Computed values

rhombohedral LaNiCu<sub>2</sub> [R3m]; PBEsol; enthalpy of formation -0.18 eV/atom
tetragonal Ga<sub>2</sub>AsSb [P-4m2]; r2SCAN; calculated band gap 0.39 eV; vs lab value: GaAs0.5Sb0.5 (alloy, F-43m): band gap = 0.81 eV
monoclinic Cd<sub>5</sub>ZnSeS<sub>3</sub>Te<sub>2</sub> [Cm], under biaxial strain of -3% in the (010) plane, other dimensions fixed; r2SCAN; lowest zone-center optical phonon frequency (negative if imaginary) 26.44 1/cm
monoclinic Zn<sub>3</sub>HgS<sub>3</sub>Se [Pm]; PBEsol; bulk modulus K 69 GPa